DFT results

Cu1 Mn1 Na1 Se2 (Cm, monoclinic), neutral manganese vacancy, supercell of 30 atoms by PBEsol+DMFT → maximum long-time d-shell magnetic moment in the paramagnetic phase 4.656 μB, max. d-shell μ_inst 4.694 μB
6H-BaFeO3 (P63/mmc, hexagonal), substitutional boron on the oxygen site (site 1 of 2), 1-in-18 replacement by PBEsol+DMFT → maximum long-time d-shell magnetic moment in the paramagnetic phase 4.570 μB, max. d-shell μ_inst 4.615 μB
TaFeGe (Pnma), (010) surface, 7.6 Å film by PBEsol+DMFT → maximum long-time d-shell magnetic moment in the paramagnetic phase 1.781 μB, max. d-shell μ_inst 2.309 μB
Cu4O3 (I41/amd), Be substituting for Cu (4-fold site), 6.25% Be by PBEsol+DMFT → maximum long-time d-shell magnetic moment in the paramagnetic phase 0.855 μB, max. d-shell μ_inst 0.952 μB
Co3 Ir3 Ru1 (P63/m, hexagonal), substitutional copper on the ruthenium site, 1-in-4 replacement by PBEsol+DMFT → maximum long-time d-shell magnetic moment in the paramagnetic phase 0.481 μB, max. d-shell μ_inst 1.568 μB
Mg4Rh3Ni (R-3m), neutral Rh vacancy (8-fold site), 32-atom cell by PBEsol+DMFT → maximum long-time d-shell magnetic moment in the paramagnetic phase 0.366 μB, max. d-shell μ_inst 0.972 μB
Ge1 Pd1 Sc1 (P31m, trigonal), substitutional silicon on the germanium site (next to 6 Pd and 3 Sc), 1-in-9 replacement by PBEsol+DMFT → maximum long-time d-shell magnetic moment in the paramagnetic phase 0.027 μB, max. d-shell μ_inst 0.770 μB
MoCuAl4 (P4/mmm) by PBEsol+DMFT → maximum long-time d-shell magnetic moment in the paramagnetic phase 0.259 μB, max. d-shell μ_inst 1.803 μB
Al2 Ni1 O4 (I41/amd, tetragonal), substitutional copper on the aluminum site, 1-in-8 replacement by PBEsol+DMFT → maximum long-time d-shell magnetic moment in the paramagnetic phase 1.903 μB, max. d-shell μ_inst 1.929 μB
Mn4 N3 Zn1 (P63/mmc, hexagonal), substitutional cadmium on the zinc site, 16.7% Cd substitution by PBEsol+DMFT → maximum long-time d-shell magnetic moment in the paramagnetic phase 4.292 μB, max. d-shell μ_inst 4.385 μB
In1 S6 Ti3 (P-3m1, trigonal) by PBEsol+DMFT → maximum long-time d-shell magnetic moment in the paramagnetic phase 0.148 μB, max. d-shell μ_inst 1.490 μB
Au1 Co1 In2 Sb2 (R-3m, rhombohedral) by PBEsol+DMFT → maximum long-time d-shell magnetic moment in the paramagnetic phase 0.161 μB, max. d-shell μ_inst 1.358 μB, quasiparticle mass enhancement factor m*/mb 1.194
Al1 Cr6 Ge1 (Pm-3, cubic) by PBEsol+DMFT → maximum long-time d-shell magnetic moment in the paramagnetic phase 0.197 μB, max. d-shell μ_inst 1.966 μB, quasiparticle mass enhancement factor m*/mb 1.281
V5 W3 (Cmmm, orthorhombic) by PBEsol+DMFT → maximum long-time d-shell magnetic moment in the paramagnetic phase 0.294 μB, max. d-shell μ_inst 1.882 μB, quasiparticle mass enhancement factor m*/mb 1.240
La1 Ru4 Y1 (F-43m, cubic) by PBEsol+DMFT → maximum long-time d-shell magnetic moment in the paramagnetic phase 0.197 μB, max. d-shell μ_inst 1.573 μB
Co5Pd2 (C2/m), (100) surface, 8.4 Å film by PBEsol+DMFT → maximum long-time d-shell magnetic moment in the paramagnetic phase 1.741 μB, max. d-shell μ_inst 1.933 μB, quasiparticle mass enhancement factor m*/mb 4.285